Simulation summary

a mean-field microkinetic model on optB88-vdW//rev-vdW-DF2 (worse than guessing on published processes) predicts that thermal ALD of Ru on Ru(0001) from Ru(C6H6)(tmm), then (CH3)3CNH2 (doses: 10 Pa for 2 s then 100 Pa for 10 s, with 5 s purges, tmm: trimethylenemethane) (remark: this model missed its lab check; the model has no sink for the precursor's carbon, so any that stays limits growth; no growth of Ru, with solid C favoured; that may be false, as this functional puts deposition too far uphill) has a net number of Ru atoms deposited per unit area per cycle at 100 °C of 0.00 atoms/nm², a net number of Ru atoms deposited per unit area per cycle at 200 °C of 0.00 atoms/nm², a net number of Ru atoms deposited per unit area per cycle at 300 °C of 0.00 atoms/nm² and a net number of Ru atoms deposited per unit area per cycle at 400 °C of 0.00 atoms/nm².